[r2SCAN] Sr12Ag6In (Im-3): plasma frequency ωp = 1.80 eV, r.m.s. Fermi speed = 2.43 ×10⁵ m/s, product of resistivity and mean free path = 39.7 ×10⁻¹⁶ Ω m²
[r2SCAN] Y2Pd3PtGe4 (P-4m2): plasma frequency ωp = 4.87 eV, r.m.s. Fermi speed = 5.64 ×10⁵ m/s, product of resistivity and mean free path = 12.4 ×10⁻¹⁶ Ω m², smallest intraband plasma frequency = 3.96 eV, largest principal plasma frequency = 5.27 eV, ρλ along the most favorable axis = 10.7 ×10⁻¹⁶ Ω m²
[r2SCAN] BaIr2SnSb (P21/m): plasma frequency ωp = 3.46 eV, r.m.s. Fermi speed = 3.90 ×10⁵ m/s, product of resistivity and mean free path = 17.5 ×10⁻¹⁶ Ω m², smallest intraband plasma frequency = 2.17 eV, largest principal plasma frequency = 4.45 eV, ρλ along the most favorable axis = 10.7 ×10⁻¹⁶ Ω m²
[r2SCAN] Mg2Zn15Al2 (R-3m): plasma frequency ωp = 5.45 eV, r.m.s. Fermi speed = 8.24 ×10⁵ m/s, product of resistivity and mean free path = 15.0 ×10⁻¹⁶ Ω m², smallest intraband plasma frequency = 5.40 eV, largest principal plasma frequency = 5.47 eV, ρλ along the most favorable axis = 14.5 ×10⁻¹⁶ Ω m²